Computed values

At the HSE06 level, Al substituting for Si complexed with Y substituting for Hf in hafnon (hafnium silicate) (remark: the host may rearrange around Al_Si–Y_Hf(+1)) shows a binding energy ($\mathrm{Al_{Si}}^{•}$ + $\mathrm{Y_{Hf}}^{×}$ → ($\mathrm{Al_{Si}}$-$\mathrm{Y_{Hf}}$)$^{•}$, positive if bound) of 0.56 eV. At the r²SCAN+U+rVV10 level, manganese(II) hydroxide (Mn(OH)$_2$) (space group P$\bar{3}$m1) shows a layer thickness between outermost atomic planes of 4.06 Å, a strain ε of the layer when freed from the bulk of -0.2 %, a d$_{interlayer}$ (bulk) of 4.59 Å and a shortest distance between atoms in adjacent layers of 1.98 Å.